Computed values

Crystal; Symmetry; System; Functional; Volume [Å³/atom]
Ni₂PtGa₃; P2₁2₁2₁, #19; -; r²SCAN; 13.2
Li₂Sn₂Te₃; R3̄m, #166; -; r²SCAN; 28.7
lithium zirconium chloride; P4₂/mnm, #136; -; r2SCAN+rVV10; 22.1
GaAl3Ge4As4O24; Pmm2; -; r2SCAN+rVV10; 9.1
Pd₂₀Rh₄Te₁₅; P1, #1; no spin; r²SCAN; 21.4
Cu₂CdGe₄S₁₀; I4̄2d, #122; -; r²SCAN; 21.5
Rb2AgVTe2Se2; Fdd2; -; r2SCAN+rVV10; 33.5
Ba₃Sr₃Be₂O₈; P1, #1; -; r²SCAN; 16.1
CoMn₄N₄; I4/mmm, #139; -; r²SCAN; 9.5
Mg₅Cd₃Hf₄O₁₆; C2, #5; -; r²SCAN; 12.5
zinc metagermanate; C2/c, #15; -; HSEsol; 10.9
Mn₁₁Si₅; Amm2, #38; -; r²SCAN; 12.8
L21 Ni₂MnGa; -; -; GGA-PBEsol; 11.6
Pt3IrS4; Cmmm; -; r²SCAN; 18.5
NaSr5Ir4O18; P1; -; r²SCAN; 14.4
Sr₃Lu(BO₃)₃; R3̄, #148; -; HSE; 12.9